Relaxed structures from a DFT study of the etch step *GaF + *N + HF(g) + HF(g) → *GaF-F + *N-H + HF(g) (HF splitting its H-F bond over GaF and N, with a second HF as the proton's relay) on GaN(10-10), with one F on each top Ga and one H on each top N

They can include metastable forms, forms that only their symmetry keeps from distorting, and reference structures, such as a clean host or a free molecule. Many lattices were held, and may come from another functional. Learned potentials proposed many of the starting structures, and made any amorphous part.

A slab (14 F, 48 Ga, 14 H and 48 N atoms), relaxed in r2SCAN+rVV10 with the first 60 atoms held:
124
Lattice="10.8451 0 0 -4.9375 9.0948 0 0 0 27.5" pbc="T T F"
F 1.775 0.061 6
F 4.566 1.577 6
F 7.358 3.093 6
F -0.695 4.609 6
F 2.098 6.124 6
F 4.889 7.641 6
H 8.356 1.256 6.646
H 0.303 2.772 6.646
H 3.095 4.287 6.646
H 5.887 5.803 6.646
H -2.166 7.319 6.646
H 0.626 8.835 6.646
Ga 1.409 0.735 7.594
N 8.537 0.923 7.599
Ga 4.201 2.25 7.594
N 0.484 2.439 7.599
Ga 6.993 3.766 7.594
N 3.276 3.954 7.599
Ga -1.06 5.282 7.594
N 6.068 5.47 7.599
Ga 1.732 6.798 7.594
N -1.985 6.986 7.599
Ga 4.524 8.314 7.594
N 0.807 8.502 7.599
Ga 6.811 0.772 8.478
N 3.098 0.953 8.52
Ga -1.242 2.288 8.478
N 5.89 2.469 8.52
Ga 1.55 3.803 8.478
N -2.163 3.984 8.52
Ga 4.343 5.319 8.478
N 0.629 5.5 8.52
Ga -3.711 6.835 8.478
N 3.421 7.016 8.52
Ga -0.918 8.351 8.478
N -4.632 8.532 8.52
Ga 0 0 10.345
N 7.122 0.199 10.312
Ga 2.792 1.516 10.345
N -0.931 1.714 10.311
Ga 5.585 3.031 10.345
N 1.862 3.23 10.311
Ga -2.469 4.547 10.345
N 4.654 4.746 10.312
Ga 0.324 6.063 10.345
N -3.399 6.262 10.312
Ga 3.116 7.579 10.345
N -0.607 7.778 10.311
Ga 5.423 0 11.237
Ga 8.214 1.516 11.238
Ga 0.162 3.032 11.237
Ga 2.954 4.548 11.237
Ga 5.746 6.063 11.238
Ga -2.307 7.579 11.237
N 1.7 0.198 11.264
N 4.492 1.714 11.264
N 7.284 3.23 11.265
N -0.769 4.745 11.264
N 2.024 6.261 11.264
N 4.816 7.777 11.264
Ga 1.401 0.764 13.099
N 8.523 0.954 13.073
Ga 4.188 2.275 13.097
N 0.469 2.478 13.075
Ga 6.978 3.789 13.096
N 3.257 3.985 13.071
Ga -1.073 5.31 13.1
N 6.044 5.498 13.073
Ga 1.724 6.816 13.099
N -2.018 7.017 13.085
Ga 4.513 8.331 13.101
N 0.788 8.528 13.071
Ga 6.823 0.746 13.989
N 3.098 0.964 14.034
Ga -1.233 2.282 13.988
N 5.898 2.459 14.015
Ga 1.568 3.794 14.016
N 8.674 3.996 14.033
Ga 4.348 5.29 14.011
N 0.627 5.505 14.023
Ga 7.118 6.81 14.011
N 3.423 7.012 14.032
Ga -0.914 8.342 13.985
N -4.629 8.537 14.018
Ga 0.004 0.029 15.842
N 7.127 0.182 15.821
N -0.92 1.725 15.818
Ga 5.585 3.03 15.84
N 1.875 3.275 15.846
N 4.674 4.711 15.819
N -0.6 7.76 15.817
Ga 2.797 1.587 15.872
Ga 8.349 4.571 15.861
Ga 0.343 6.065 15.858
N 7.387 6.252 15.871
Ga 3.117 7.577 15.871
Ga -2.311 7.593 16.638
N 1.738 0.195 16.706
Ga 8.235 1.489 16.727
N 4.535 1.668 16.733
Ga 0.184 3.039 16.722
N 7.304 3.193 16.737
N -0.767 4.736 16.732
N 4.842 7.804 16.73
Ga 0.504 9.064 16.745
N 2.036 6.228 16.765
Ga 3.061 4.563 16.948
Ga 5.645 6.045 16.873
H 1.547 0.393 17.697
H 4.317 2.002 17.68
H 7.152 3.454 17.715
H -0.899 5.014 17.708
H 1.856 6.615 17.7
H 4.667 8.133 17.688
F 4.344 5.579 18.213
F 2.986 3.36 18.296
F 8.488 0.906 18.387
F -2.123 6.977 18.399
F 0.76 8.344 18.355
F 0.177 2.515 18.455
F 6.821 5.683 18.532
H -3.162 6.266 18.586
H 0.092 1.06 19.044
F 0.299 0.13 19.126

A slab (14 F, 48 Ga, 14 H and 48 N atoms), relaxed in r2SCAN+rVV10 with the first 60 atoms held:
124
Lattice="10.8451 0 0 -4.9375 9.0948 0 0 0 27.5" pbc="T T F"
F 1.775 0.061 6
F 4.566 1.577 6
F 7.358 3.093 6
F -0.695 4.609 6
F 2.098 6.124 6
F 4.889 7.641 6
H 8.356 1.256 6.646
H 0.303 2.772 6.646
H 3.095 4.287 6.646
H 5.887 5.803 6.646
H -2.166 7.319 6.646
H 0.626 8.835 6.646
Ga 1.409 0.735 7.594
N 8.537 0.923 7.599
Ga 4.201 2.25 7.594
N 0.484 2.439 7.599
Ga 6.993 3.766 7.594
N 3.276 3.954 7.599
Ga -1.06 5.282 7.594
N 6.068 5.47 7.599
Ga 1.732 6.798 7.594
N -1.985 6.986 7.599
Ga 4.524 8.314 7.594
N 0.807 8.502 7.599
Ga 6.811 0.772 8.478
N 3.098 0.953 8.52
Ga -1.242 2.288 8.478
N 5.89 2.469 8.52
Ga 1.55 3.803 8.478
N -2.163 3.984 8.52
Ga 4.343 5.319 8.478
N 0.629 5.5 8.52
Ga -3.711 6.835 8.478
N 3.421 7.016 8.52
Ga -0.918 8.351 8.478
N -4.632 8.532 8.52
Ga 0 0 10.345
N 7.122 0.199 10.312
Ga 2.792 1.516 10.345
N -0.931 1.714 10.311
Ga 5.585 3.031 10.345
N 1.862 3.23 10.311
Ga -2.469 4.547 10.345
N 4.654 4.746 10.312
Ga 0.324 6.063 10.345
N -3.399 6.262 10.312
Ga 3.116 7.579 10.345
N -0.607 7.778 10.311
Ga 5.423 0 11.237
Ga 8.214 1.516 11.238
Ga 0.162 3.032 11.237
Ga 2.954 4.548 11.237
Ga 5.746 6.063 11.238
Ga -2.307 7.579 11.237
N 1.7 0.198 11.264
N 4.492 1.714 11.264
N 7.284 3.23 11.265
N -0.769 4.745 11.264
N 2.024 6.261 11.264
N 4.816 7.777 11.264
Ga 1.4 0.76 13.1
N 8.507 0.946 13.067
Ga 4.185 2.285 13.104
N 0.471 2.468 13.062
Ga 6.975 3.787 13.103
N 3.272 4.008 13.099
Ga -1.069 5.299 13.089
N 6.035 5.498 13.095
Ga 1.722 6.819 13.101
N -1.985 7.02 13.053
Ga 4.501 8.327 13.102
N 0.794 8.539 13.071
Ga -3.693 6.836 13.924
Ga 6.806 0.774 13.997
N 3.097 0.955 14.024
Ga 9.619 2.249 13.976
Ga 1.557 3.792 13.992
N -2.15 3.966 14.002
N 0.619 5.504 14.018
N 3.417 7.015 14.041
Ga -0.905 8.341 13.987
N 6.209 8.526 14.02
N 5.874 2.497 14.052
Ga 4.356 5.311 14.1
N -3.219 6.275 15.712
N 7.112 0.187 15.809
N 9.909 1.672 15.796
N 1.832 3.22 15.803
Ga -2.434 4.504 15.835
N -0.594 7.775 15.815
Ga 2.784 1.549 15.86
Ga 5.561 3.085 15.902
Ga 0.299 6.063 15.852
Ga 3.07 7.581 15.864
Ga 5.898 9.066 15.865
N 4.623 4.784 15.99
H 6.737 6.111 16.163
N 1.716 0.176 16.729
Ga 8.224 1.475 16.724
N 4.517 1.672 16.731
Ga 0.165 2.963 16.738
N 7.321 3.179 16.711
N -0.745 4.686 16.745
N 1.99 6.212 16.737
Ga -2.258 7.61 16.737
Ga 0.504 9.079 16.747
N 4.765 7.801 16.814
Ga 2.878 4.482 16.877
Ga 5.124 6.039 17.487
H 1.509 0.476 17.691
H 4.28 1.995 17.677
H 7.184 3.532 17.663
H -0.929 4.988 17.708
H 1.829 6.571 17.686
H 4.529 8.321 17.677
F 6.614 5.333 18.176
F 8.521 0.812 18.347
F 0.379 2.26 18.35
F 3.053 3.354 18.267
F 0.813 8.366 18.346
F -2.017 7 18.417
F 3.799 5.779 18.653
H -3.495 7.344 19.114
F 6.51 7.786 19.093

A slab (14 F, 48 Ga, 14 H and 48 N atoms), relaxed in r2SCAN+rVV10 with the first 60 atoms held:
124
Lattice="10.8451 0 0 -4.9375 9.0948 0 0 0 27.5" pbc="T T F"
F 1.775 0.061 6
F 4.566 1.577 6
F 7.358 3.093 6
F -0.695 4.609 6
F 2.098 6.124 6
F 4.889 7.641 6
H 8.356 1.256 6.646
H 0.303 2.772 6.646
H 3.095 4.287 6.646
H 5.887 5.803 6.646
H -2.166 7.319 6.646
H 0.626 8.835 6.646
Ga 1.409 0.735 7.594
N 8.537 0.923 7.599
Ga 4.201 2.25 7.594
N 0.484 2.439 7.599
Ga 6.993 3.766 7.594
N 3.276 3.954 7.599
Ga -1.06 5.282 7.594
N 6.068 5.47 7.599
Ga 1.732 6.798 7.594
N -1.985 6.986 7.599
Ga 4.524 8.314 7.594
N 0.807 8.502 7.599
Ga 6.811 0.772 8.478
N 3.098 0.953 8.52
Ga -1.242 2.288 8.478
N 5.89 2.469 8.52
Ga 1.55 3.803 8.478
N -2.163 3.984 8.52
Ga 4.343 5.319 8.478
N 0.629 5.5 8.52
Ga -3.711 6.835 8.478
N 3.421 7.016 8.52
Ga -0.918 8.351 8.478
N -4.632 8.532 8.52
Ga 0 0 10.345
N 7.122 0.199 10.312
Ga 2.792 1.516 10.345
N -0.931 1.714 10.311
Ga 5.585 3.031 10.345
N 1.862 3.23 10.311
Ga -2.469 4.547 10.345
N 4.654 4.746 10.312
Ga 0.324 6.063 10.345
N -3.399 6.262 10.312
Ga 3.116 7.579 10.345
N -0.607 7.778 10.311
Ga 5.423 0 11.237
Ga 8.214 1.516 11.238
Ga 0.162 3.032 11.237
Ga 2.954 4.548 11.237
Ga 5.746 6.063 11.238
Ga -2.307 7.579 11.237
N 1.7 0.198 11.264
N 4.492 1.714 11.264
N 7.284 3.23 11.265
N -0.769 4.745 11.264
N 2.024 6.261 11.264
N 4.816 7.777 11.264
Ga 1.399 0.756 13.1
N 8.508 0.946 13.067
Ga 4.184 2.283 13.107
N 0.468 2.463 13.06
Ga 6.976 3.789 13.102
N 3.27 4.006 13.098
Ga -1.069 5.297 13.09
N 6.038 5.501 13.096
Ga 1.72 6.82 13.1
N -1.986 7.017 13.052
Ga 4.504 8.329 13.102
N 0.795 8.54 13.07
Ga -3.69 6.836 13.94
Ga 6.806 0.777 13.994
N 3.096 0.949 14.022
Ga 9.618 2.247 13.98
Ga 1.552 3.784 13.986
N -2.152 3.963 14.003
N 0.623 5.5 14.017
N 3.415 7.019 14.041
Ga -0.906 8.337 13.985
N 6.209 8.526 14.027
N 5.876 2.5 14.053
Ga 4.355 5.316 14.084
N -3.197 6.286 15.718
N 7.114 0.199 15.814
N 9.904 1.666 15.801
N 1.822 3.183 15.79
Ga -2.425 4.515 15.835
N -0.584 7.782 15.808
Ga 2.782 1.512 15.865
Ga 5.562 3.088 15.901
Ga 0.293 6.063 15.852
Ga 3.069 7.591 15.86
Ga 5.903 9.061 15.874
N 4.607 4.775 15.973
H 6.793 6.133 16.233
Ga 8.221 1.493 16.731
N 4.517 1.683 16.715
Ga 0.161 2.951 16.744
N 7.315 3.207 16.73
N -0.729 4.669 16.734
N 1.995 6.209 16.727
Ga 0.495 9.093 16.716
N 1.715 0.138 16.757
Ga 2.851 4.457 16.823
Ga -2.226 7.585 16.804
N 4.76 7.809 16.821
Ga 5.064 6.013 17.44
H 1.559 0.488 17.711
H 4.272 1.957 17.676
H 7.189 3.556 17.685
H -0.93 5.018 17.679
H 1.857 6.528 17.692
H 4.496 8.321 17.68
F 6.623 5.561 18.173
F 0.396 2.223 18.344
F 3.075 3.42 18.262
F -1.72 6.787 18.313
F 8.503 0.821 18.356
F 0.804 8.439 18.375
F 3.805 5.871 18.689
F 3.528 0.327 19.08
H -0.632 8.887 19.145

A slab (14 F, 48 Ga, 14 H and 48 N atoms), relaxed in r2SCAN+rVV10 with the first 60 atoms held:
124
Lattice="10.8451 0 0 -4.9375 9.0948 0 0 0 27.5" pbc="T T F"
F 1.775 0.061 6
F 4.566 1.577 6
F 7.358 3.093 6
F -0.695 4.609 6
F 2.098 6.124 6
F 4.889 7.641 6
H 8.356 1.256 6.646
H 0.303 2.772 6.646
H 3.095 4.287 6.646
H 5.887 5.803 6.646
H -2.166 7.319 6.646
H 0.626 8.835 6.646
Ga 1.409 0.735 7.594
N 8.537 0.923 7.599
Ga 4.201 2.25 7.594
N 0.484 2.439 7.599
Ga 6.993 3.766 7.594
N 3.276 3.954 7.599
Ga -1.06 5.282 7.594
N 6.068 5.47 7.599
Ga 1.732 6.798 7.594
N -1.985 6.986 7.599
Ga 4.524 8.314 7.594
N 0.807 8.502 7.599
Ga 6.811 0.772 8.478
N 3.098 0.953 8.52
Ga -1.242 2.288 8.478
N 5.89 2.469 8.52
Ga 1.55 3.803 8.478
N -2.163 3.984 8.52
Ga 4.343 5.319 8.478
N 0.629 5.5 8.52
Ga -3.711 6.835 8.478
N 3.421 7.016 8.52
Ga -0.918 8.351 8.478
N -4.632 8.532 8.52
Ga 0 0 10.345
N 7.122 0.199 10.312
Ga 2.792 1.516 10.345
N -0.931 1.714 10.311
Ga 5.585 3.031 10.345
N 1.862 3.23 10.311
Ga -2.469 4.547 10.345
N 4.654 4.746 10.312
Ga 0.324 6.063 10.345
N -3.399 6.262 10.312
Ga 3.116 7.579 10.345
N -0.607 7.778 10.311
Ga 5.423 0 11.237
Ga 8.214 1.516 11.238
Ga 0.162 3.032 11.237
Ga 2.954 4.548 11.237
Ga 5.746 6.063 11.238
Ga -2.307 7.579 11.237
N 1.7 0.198 11.264
N 4.492 1.714 11.264
N 7.284 3.23 11.265
N -0.769 4.745 11.264
N 2.024 6.261 11.264
N 4.816 7.777 11.264
N 6.037 5.48 13.046
Ga 1.407 0.762 13.1
N 8.522 0.942 13.065
Ga 4.189 2.281 13.1
N 0.482 2.477 13.069
Ga 6.985 3.777 13.09
N 3.255 3.997 13.076
Ga -1.064 5.306 13.104
Ga 1.709 6.831 13.11
N -2 7.02 13.085
Ga 4.514 8.329 13.104
N 0.761 8.537 13.099
Ga 7.114 6.802 13.924
Ga 6.822 0.761 13.983
N 3.098 0.967 14.029
Ga -1.21 2.24 13.982
N 5.893 2.477 14.028
Ga 1.549 3.824 13.997
N 8.701 3.947 13.987
Ga 4.355 5.31 14.011
N 3.418 7.019 14.028
N -4.618 8.525 14.029
N 0.609 5.543 14.068
Ga -0.944 8.337 14.067
N 7.396 6.107 15.705
N 7.166 0.179 15.809
Ga 2.802 1.579 15.845
N -0.885 1.676 15.808
N 1.877 3.265 15.808
Ga 8.403 4.461 15.816
N 4.686 4.811 15.839
Ga 5.596 3.117 15.857
Ga 0.266 6.123 15.933
Ga 3.147 7.566 15.872
Ga -4.873 9.071 15.885
H -2.744 6.774 16.007
N -0.682 7.832 15.965
Ga 5.476 0.068 16.654
Ga 8.28 1.466 16.742
N 4.534 1.748 16.705
Ga 0.2 3.006 16.725
N 7.336 3.145 16.725
Ga 2.993 4.552 16.743
N -0.758 4.679 16.714
N 1.751 0.293 16.819
N 2.029 6.253 16.771
N 4.859 7.738 16.77
Ga 5.86 6.079 16.933
Ga -2.058 7.969 17.584
H 1.423 0.792 17.663
H 4.348 2.061 17.665
H 7.141 3.502 17.67
H -0.941 5.013 17.668
H 1.89 6.533 17.747
H 4.678 8.133 17.701
F -3.609 7.122 18.187
F 8.587 0.746 18.342
F 3.202 3.816 18.348
F 5.914 4.915 18.297
F 0.473 2.331 18.353
F -1.013 6.727 18.416
F 0.834 8.841 18.483
F 3.57 0.106 18.988
H -0.322 9.009 18.954

A slab (14 F, 48 Ga, 14 H and 48 N atoms), relaxed in r2SCAN+rVV10 with the first 60 atoms held:
124
Lattice="10.8451 0 0 -4.9375 9.0948 0 0 0 27.5" pbc="T T F"
F 1.775 0.061 6
F 4.566 1.577 6
F 7.358 3.093 6
F -0.695 4.609 6
F 2.098 6.124 6
F 4.889 7.641 6
H 8.356 1.256 6.646
H 0.303 2.772 6.646
H 3.095 4.287 6.646
H 5.887 5.803 6.646
H -2.166 7.319 6.646
H 0.626 8.835 6.646
Ga 1.409 0.735 7.594
N 8.537 0.923 7.599
Ga 4.201 2.25 7.594
N 0.484 2.439 7.599
Ga 6.993 3.766 7.594
N 3.276 3.954 7.599
Ga -1.06 5.282 7.594
N 6.068 5.47 7.599
Ga 1.732 6.798 7.594
N -1.985 6.986 7.599
Ga 4.524 8.314 7.594
N 0.807 8.502 7.599
Ga 6.811 0.772 8.478
N 3.098 0.953 8.52
Ga -1.242 2.288 8.478
N 5.89 2.469 8.52
Ga 1.55 3.803 8.478
N -2.163 3.984 8.52
Ga 4.343 5.319 8.478
N 0.629 5.5 8.52
Ga -3.711 6.835 8.478
N 3.421 7.016 8.52
Ga -0.918 8.351 8.478
N -4.632 8.532 8.52
Ga 0 0 10.345
N 7.122 0.199 10.312
Ga 2.792 1.516 10.345
N -0.931 1.714 10.311
Ga 5.585 3.031 10.345
N 1.862 3.23 10.311
Ga -2.469 4.547 10.345
N 4.654 4.746 10.312
Ga 0.324 6.063 10.345
N -3.399 6.262 10.312
Ga 3.116 7.579 10.345
N -0.607 7.778 10.311
Ga 5.423 0 11.237
Ga 8.214 1.516 11.238
Ga 0.162 3.032 11.237
Ga 2.954 4.548 11.237
Ga 5.746 6.063 11.238
Ga -2.307 7.579 11.237
N 1.7 0.198 11.264
N 4.492 1.714 11.264
N 7.284 3.23 11.265
N -0.769 4.745 11.264
N 2.024 6.261 11.264
N 4.816 7.777 11.264
Ga 1.406 0.76 13.099
N 8.516 0.942 13.077
Ga 4.192 2.283 13.097
N 0.476 2.473 13.069
Ga 6.989 3.781 13.087
N 3.258 4 13.076
Ga -1.066 5.303 13.099
N 6.04 5.487 13.052
Ga 1.711 6.836 13.103
N -2.007 7.012 13.076
Ga 4.52 8.333 13.112
N 0.76 8.539 13.097
Ga 7.121 6.802 13.943
Ga 6.812 0.759 13.996
N 3.099 0.965 14.017
Ga -1.211 2.238 13.995
N 5.897 2.482 14.021
Ga 1.548 3.822 13.986
N -2.144 3.949 13.993
Ga 4.353 5.322 14.008
N 0.616 5.537 14.044
N 3.413 7.031 14.032
N -4.61 8.527 14.044
Ga -0.952 8.326 14.054
N 7.401 6.13 15.735
Ga 2.803 1.591 15.824
N -0.882 1.661 15.827
Ga 5.611 3.147 15.839
N 1.87 3.266 15.798
Ga -2.435 4.485 15.821
N 4.689 4.831 15.835
N 7.125 0.179 15.852
Ga 0.272 6.118 15.895
Ga 3.134 7.577 15.876
N -0.69 7.801 15.924
Ga -4.839 9.065 15.911
H -2.76 6.804 16.07
Ga 5.393 0.085 16.636
Ga 8.27 1.471 16.75
N 4.531 1.803 16.654
Ga 0.2 3.008 16.727
N 7.345 3.161 16.721
Ga 2.997 4.549 16.728
N -0.74 4.678 16.696
N 2.026 6.249 16.76
N 4.847 7.754 16.769
N 1.814 0.296 16.857
Ga 5.85 6.093 16.942
H 4.355 2.072 17.629
H -0.941 5.034 17.642
H 1.466 0.819 17.68
H 7.14 3.516 17.664
H 1.885 6.502 17.742
Ga -1.939 8.029 17.681
H 4.664 8.14 17.703
F -3.735 7.206 18.209
F 0.46 2.303 18.349
F 3.17 3.837 18.348
F 5.905 4.92 18.303
F 8.463 0.729 18.365
F -0.225 8.865 18.367
F -1.286 6.538 18.462
H -3.295 8.086 19.57
F -2.582 8.714 19.651

A slab (14 F, 48 Ga, 14 H and 48 N atoms), relaxed in r2SCAN+rVV10 with the first 60 atoms held:
124
Lattice="10.8451 0 0 -4.9375 9.0948 0 0 0 27.5" pbc="T T F"
F 1.775 0.061 6
F 4.566 1.577 6
F 7.358 3.093 6
F -0.695 4.609 6
F 2.098 6.124 6
F 4.889 7.641 6
H 8.356 1.256 6.646
H 0.303 2.772 6.646
H 3.095 4.287 6.646
H 5.887 5.803 6.646
H -2.166 7.319 6.646
H 0.626 8.835 6.646
Ga 1.409 0.735 7.594
N 8.537 0.923 7.599
Ga 4.201 2.25 7.594
N 0.484 2.439 7.599
Ga 6.993 3.766 7.594
N 3.276 3.954 7.599
Ga -1.06 5.282 7.594
N 6.068 5.47 7.599
Ga 1.732 6.798 7.594
N -1.985 6.986 7.599
Ga 4.524 8.314 7.594
N 0.807 8.502 7.599
Ga 6.811 0.772 8.478
N 3.098 0.953 8.52
Ga -1.242 2.288 8.478
N 5.89 2.469 8.52
Ga 1.55 3.803 8.478
N -2.163 3.984 8.52
Ga 4.343 5.319 8.478
N 0.629 5.5 8.52
Ga -3.711 6.835 8.478
N 3.421 7.016 8.52
Ga -0.918 8.351 8.478
N -4.632 8.532 8.52
Ga 0 0 10.345
N 7.122 0.199 10.312
Ga 2.792 1.516 10.345
N -0.931 1.714 10.311
Ga 5.585 3.031 10.345
N 1.862 3.23 10.311
Ga -2.469 4.547 10.345
N 4.654 4.746 10.312
Ga 0.324 6.063 10.345
N -3.399 6.262 10.312
Ga 3.116 7.579 10.345
N -0.607 7.778 10.311
Ga 5.423 0 11.237
Ga 8.214 1.516 11.238
Ga 0.162 3.032 11.237
Ga 2.954 4.548 11.237
Ga 5.746 6.063 11.238
Ga -2.307 7.579 11.237
N 1.7 0.198 11.264
N 4.492 1.714 11.264
N 7.284 3.23 11.265
N -0.769 4.745 11.264
N 2.024 6.261 11.264
N 4.816 7.777 11.264
Ga 1.402 0.764 13.099
N 8.525 0.948 13.069
Ga 4.189 2.277 13.096
N 0.471 2.476 13.072
Ga 6.989 3.782 13.095
N 3.253 3.991 13.07
Ga -1.069 5.302 13.103
N 6.045 5.489 13.057
Ga 1.712 6.831 13.104
N -2.002 7.016 13.077
Ga 4.518 8.333 13.105
N 0.764 8.536 13.092
Ga 7.129 6.818 13.949
Ga 6.823 0.757 13.975
N 3.097 0.967 14.021
Ga -1.217 2.248 14.003
N 5.893 2.473 14.026
Ga 1.548 3.813 13.992
N -2.151 3.962 14.015
Ga 4.35 5.305 13.989
N 0.617 5.531 14.049
N 3.421 7.019 14.03
N -4.621 8.532 14.028
Ga -0.95 8.333 14.054
N 7.36 6.146 15.739
N 7.183 0.195 15.809
Ga 2.794 1.56 15.841
N -0.883 1.668 15.831
N 1.87 3.247 15.805
Ga -2.451 4.52 15.848
N 4.648 4.759 15.815
Ga 5.596 3.084 15.855
Ga 0.272 6.128 15.89
Ga 3.146 7.58 15.871
N -0.649 7.829 15.91
Ga -4.856 9.058 15.895
H -2.882 6.804 16.222
Ga 5.496 0.052 16.626
N 4.533 1.723 16.717
Ga 0.196 3.007 16.733
N 7.328 3.176 16.737
Ga 2.958 4.54 16.736
N -0.738 4.695 16.713
N 1.776 0.237 16.806
Ga 8.279 1.492 16.756
Ga 5.744 6.022 16.81
N 2.03 6.254 16.756
N 4.86 7.732 16.764
H 1.45 0.722 17.658
H 4.359 2.024 17.684
H 7.141 3.527 17.685
H -0.967 5.009 17.661
H 1.894 6.533 17.733
H 4.731 8.077 17.724
Ga -1.776 8.18 17.687
F -2.143 6.486 18.133
F 3.291 3.86 18.341
F 6.08 5.181 18.332
F 0.205 8.433 18.306
F 8.402 0.73 18.357
F 0.487 2.371 18.365
F 6.314 8.263 19.191
F -2.146 9.011 19.263
H -3.671 8.571 19.468

A slab (14 F, 48 Ga, 14 H and 48 N atoms), relaxed in r2SCAN+rVV10 with the first 60 atoms held:
124
Lattice="10.8451 0 0 -4.9375 9.0948 0 0 0 27.5" pbc="T T F"
F 1.775 0.061 6
F 4.566 1.577 6
F 7.358 3.093 6
F -0.695 4.609 6
F 2.098 6.124 6
F 4.889 7.641 6
H 8.356 1.256 6.646
H 0.303 2.772 6.646
H 3.095 4.287 6.646
H 5.887 5.803 6.646
H -2.166 7.319 6.646
H 0.626 8.835 6.646
Ga 1.409 0.735 7.594
N 8.537 0.923 7.599
Ga 4.201 2.25 7.594
N 0.484 2.439 7.599
Ga 6.993 3.766 7.594
N 3.276 3.954 7.599
Ga -1.06 5.282 7.594
N 6.068 5.47 7.599
Ga 1.732 6.798 7.594
N -1.985 6.986 7.599
Ga 4.524 8.314 7.594
N 0.807 8.502 7.599
Ga 6.811 0.772 8.478
N 3.098 0.953 8.52
Ga -1.242 2.288 8.478
N 5.89 2.469 8.52
Ga 1.55 3.803 8.478
N -2.163 3.984 8.52
Ga 4.343 5.319 8.478
N 0.629 5.5 8.52
Ga -3.711 6.835 8.478
N 3.421 7.016 8.52
Ga -0.918 8.351 8.478
N -4.632 8.532 8.52
Ga 0 0 10.345
N 7.122 0.199 10.312
Ga 2.792 1.516 10.345
N -0.931 1.714 10.311
Ga 5.585 3.031 10.345
N 1.862 3.23 10.311
Ga -2.469 4.547 10.345
N 4.654 4.746 10.312
Ga 0.324 6.063 10.345
N -3.399 6.262 10.312
Ga 3.116 7.579 10.345
N -0.607 7.778 10.311
Ga 5.423 0 11.237
Ga 8.214 1.516 11.238
Ga 0.162 3.032 11.237
Ga 2.954 4.548 11.237
Ga 5.746 6.063 11.238
Ga -2.307 7.579 11.237
N 1.7 0.198 11.264
N 4.492 1.714 11.264
N 7.284 3.23 11.265
N -0.769 4.745 11.264
N 2.024 6.261 11.264
N 4.816 7.777 11.264
Ga 1.396 0.759 13.102
N 8.515 0.957 13.072
Ga 4.187 2.274 13.101
N 0.465 2.473 13.073
Ga 6.977 3.79 13.101
N 3.259 3.989 13.073
Ga -1.073 5.306 13.099
N 6.05 5.506 13.076
Ga 1.717 6.821 13.099
N -2.005 7.02 13.075
Ga 4.508 8.337 13.1
N 0.786 8.535 13.072
Ga 6.814 0.759 13.994
N 3.095 0.959 14.031
Ga 9.607 2.277 13.991
N 5.886 2.475 14.032
Ga 1.559 3.789 13.996
N 8.676 3.992 14.029
Ga 4.348 5.308 13.994
N 0.625 5.504 14.028
Ga -3.705 6.828 13.994
N 3.415 7.021 14.028
Ga -0.912 8.34 13.996
N 6.207 8.537 14.028
N 7.108 0.201 15.821
N 9.908 1.716 15.817
N 1.867 3.226 15.823
N 4.658 4.744 15.827
N -3.398 6.261 15.832
N -0.613 7.778 15.826
Ga 10.827 0.018 15.866
Ga 2.785 1.525 15.874
Ga 5.573 3.042 15.87
Ga -2.477 4.561 15.864
Ga 0.311 6.081 15.863
Ga 3.089 7.6 15.863
N 1.702 0.17 16.729
Ga 8.221 1.494 16.744
Ga 0.172 3.008 16.744
N -0.754 4.714 16.739
Ga 5.742 6.059 16.721
N 2.036 6.222 16.739
Ga -2.308 7.576 16.741
N 4.811 7.749 16.731
N 4.513 1.684 16.753
N 7.298 3.204 16.75
Ga 2.961 4.525 16.754
Ga 0.487 9.073 16.772
H 1.552 0.46 17.704
H 4.312 1.989 17.713
H 7.13 3.513 17.714
H -0.92 5.035 17.699
H 1.852 6.574 17.687
H 4.681 8.075 17.697
F 0.939 8.295 18.314
F 8.567 0.836 18.354
F 0.532 2.382 18.361
F 3.395 3.893 18.357
F 6.16 5.469 18.387
F -1.838 6.887 18.354
F 3.389 0.227 19.065
H 6.469 6.896 19.142
F 6.493 7.843 19.122
H -1.536 8.385 19.171
